Calculated properties

formula & space group & system & method & remark & substitutional energy [eV] \\
\hline
trigonal Nb$_{2}$ZrSnS$_{8}$ & P3m1 & lead substitutional on tin (Pb$_{\mathrm{Sn}}$), 1 in 4 & r2SCAN+D3(BJ) & - & 1.55 \\
tetragonal Al$_{5}$Cu & P4/mmm & gallium substitutional on aluminum (Ga$_{\mathrm{Al}}$) (site 1 of 3), 1 in 20 & r2SCAN meta-GGA & - & 0.15 \\
monoclinic Sn$_{2}$OF$_{5}$ & C2/m & nitrogen substitutional on oxygen (N$_{\mathrm{O}}$), 1 in 4 & HSE06 hybrid DFT & doubtful: it includes the strain energy of another functional's geometry & 5.08 \\
orthorhombic CuPd$_{7}$P$_{2}$ & Fmmm & gold substitutional on palladium (Au$_{\mathrm{Pd}}$) (12-fold site), 1 in 21 & GGA-PBEsol & doubtful: it relaxed to a cell whose proportions differ from the given one's by over 8% & 0.03 \\